First-principles data

At the HSE level, La2PdCdSb2O2 (P-4m2) shows a calculated band gap of 0.00 eV.